Compound & Symmetry & System & measured & Method & E$_{form}$ [eV per atom] \\
\hline
orthorhombic K$_2$CaBr$_4$ & Pbam & - & - & r2SCAN+rVV10 & -2.1 \\
monoclinic Mg$_4$BeGa$_6$Al$_4$Te$_{20}$ & C2 & - & - & DFT (r2SCAN) & -0.6 \\
monoclinic ordered SiTe$_{0.25}$Se$_{1.75}$ & P2 & - & - & DFT (r2SCAN) & -0.5 \\
monoclinic CuVO$_4$ & C2/c & - & - & r2SCANh & -1.6 \\
Ba3BiAs & P21/c & - & - & r2SCAN+rVV10 & -1.2 \\
triclinic Tl$_2$Mg$_7$Zn$_{15}$Te$_{24}$ & P1 & - & - & HSEsol & -0.6 \\
Be13C5N2 & Pnnm & - & - & DFT (r2SCAN) & -0.5 \\
GeTe2 & P21/c & - & - & r2SCAN+D4 & 0.0 \\
orthorhombic Ca$_9$CdO$_{10}$ & Cmmm & - & - & DFT (r2SCAN) & -3.0 \\
beta-lithium metatitanate & - & - & formation enthalpy = -1670.7 kJ/mol (298.15 K) & DFT (r2SCAN) & -2.9 \\
Sc3Ni13B2 & P6/mmm & - & - & DFT (r2SCAN) & -0.4 \\
hexagonal MgIr$_2$ & P6$_3$/mmc & - & - & DFT (r2SCAN) & -0.3 \\
Ti6Al2Sn2N3 & R-3m & - & - & DFT (r2SCAN) & -1.1 \\
rhombohedral MnTi$_3$O$_6$ & R3 & - & - & DFT (r2SCAN) & -3.0 \\
triclinic CaCeY$_7$Mn$_7$O$_{24}$ & P1 & - & - & r2SCANh & -3.1 \\
monoclinic In$_8$Ge$_7$O$_{24}$(CO$_4$) & Cm & spin-restricted & - & DFT (r2SCAN) & -1.8 \\
tetragonal K$_2$HfMo$_2$O$_9$ & P4$_2$/m & - & - & r2SCAN+U+rVV10 & -2.4 \\
tetragonal La$_2$SnSb$_2$Te$_2$Se & P4/nmm & - & - & r2SCAN+rVV10 & -1.3 \\
cubic ZnSc$_2$O$_4$ & Fd$\bar{3}$m & - & - & r2SCAN0 & -3.3 \\
rhombohedral Hf$_2$Be$_{17}$ & R$\bar{3}$m & - & - & DFT (r2SCAN) & -0.2 \\
rhombohedral TiVC$_2$ & R$\bar{3}$m & - & - & r2SCAN+rVV10 & -0.8 \\
Ba8Ga4HfTiTe2O24 & R-3m & - & - & DFT (r2SCAN) & -2.7 \\
monoclinic K$_3$Gd$_3$O$_5$NH & C2/m & - & - & hybrid DFT (HSE06) & -2.2 \\
trigonal Pb$_4$CuV$_3$O$_{12}$ & P$\bar{3}$ & - & - & hybrid DFT (HSE06) & -1.8 \\